crystal & symmetry & system & functional & remark & result \\
\hline
Cd3SbBrCl2 & Pm & - & HSE06 & - & maximum zone-centre vibrational frequency of the computational cell 200.8 cm^-1; mixing enthalpy with respect to Pm Cd3SbBr3 and Pm Cd3SbCl3 2.611 meV atom⁻¹ \\
CsKH2I4 & I422 & at 1 GPa & HSE06 & - & calculated E_gap 4.67 eV \\
NbZr3CN3 & Pmm2 & - & PBEsol & - & room-temperature resistivity 25.0 μΩ cm \\
Co4Ni & Immm & -1.2% isotropic strain within the (100) plane & HSE06 & - & calculated E_gap 0.00 eV \\
Hf3Sn & Pm-3n & on the lattice of Nb3Sn & HSE06 & - & calculated E_gap 0.00 eV \\
Mn2CoGa & F-43m & +0.8% isotropic strain within the (111) plane & r2SCAN & without LO-TO splitting & highest Γ-point phonon frequency 285 cm^-1 \\
RhPdCuAl & F-43m & +3% biaxial strain in (111), no Poisson relaxation & r²SCAN+D3(BJ) & - & N(E) within ~0.2 eV of E_F 0.262 states/eV per atom; average v_F 6.649 10⁵ m/s; E_strained − E_unstrained 32.31 meV atom⁻¹; average of the two in-plane principal stresses (tension taken as positive) 12.25 GPa \\
ScIrCoAl & I-4m2 & - & r²SCAN+rVV10 & - & volume 14.0 Å³ per atom \\